DFT results

Within B3LYP-D4/C-PCM, the second transition state of In-N bond breaking during aqueous etching of InN with H3PO4 (modeled by the In(OH)F(H2O)-NHIn(OH)2(H2O) cluster) (3 further explicit waters, etchant at 1 mol/L, a path on which the metal first binds the new group; at this point: In-N breaks and H transfer) is found to have a In-N distance (bond to the leaving group) of 2.928 Å and a magnitude of the imaginary frequency of 177 cm-1.

the intermediate of HF/H3O⁺-mediated In-N bond scission in In(NH2)2(NH3)-NHIn(NH2)2(NH3), a cluster model of InN, in aqueous solution (3 further explicit waters, etchant at 1 mol/L, its parts already together, a path on which the metal first binds the new group; at this point: with the bond whole and a new group other than water on the metal) was studied in B3LYP-D4/C-PCM, where its In-N distance (bond to the leaving group) equals 2.211 Å.